BaPd5Ag7 (Imm2) | r2SCAN meta-GGA | maximum ρλ over the transport axes 27.3 ×10⁻¹⁶ Ω m²